Computed values

| Crystal | Space group | Case | Theory | Result |
|---|---|---|---|---|
| rhombohedral LAO | - | - | DFT-PBEsol | mean electron mass 0.79 m_e |
| tetragonal Ag2Li4BiSb | P4/nmm, No. 129 | [100] axis strained uniaxially by +1% | DFT-PBEsol | density of states within about 0.4 eV of the Fermi level 0.177 states/eV per atom; energy relative to the unstrained cell 0.374 meV/atom; uniaxial stress, positive in tension 0.697 GPa |